DFT results

When amorphous indium-gallium-zinc oxide with a cation ratio of In:Ga:Zn = 4:1:1 is calculated with r2SCAN (remark: a learned potential made the glass), the share of Zn atoms with coordination number 3 is 4 %, the share of Zn atoms with coordination number 4 is 63 %, the share of Zn atoms with coordination number 5 is 31 % and the share of Zn atoms with coordination number 6 is 2 %.
We ran RPBE//rev-vdW-DF2 on the reaction Ru(acac)2(CO)* → Ru(acac)2* + CO* on Ru(10-15) (acac: acetylacetonate) (remark: this method puts whole depositions too far uphill) and found that its reaction energy (each species adsorbed separately) is -0.18 eV.